ordered Ge₀.₅Si₀.₅C (P3m1, #156) / GGA-PBEsol / calculated Eg: 2.18 eV
Cd₂MgSeTe₂ (P3m1, #156) / GGA-PBE / orientationally averaged effective hole mass (harmonic average): 0.221 m₀ / G_Hill: 13.96 GPa / E_Hill: 37.25 GPa / second-order elastic constant C11: 60.36 GPa / second-order elastic constant C12: 28.36 GPa
C₈Ta₇Zr (I4/mmm, #139), neutral tantalum-site vacancy (site 3 of 3), 32-atom cell, from the pure elements / MACE-MPA-0 (machine-learned potential) / formation enthalpy: 4.71 eV
KLuS₂ (112̄0) (R3̄m, #166), 4.0 Å film / r²SCAN / specific surface energy: 0.56 J/m²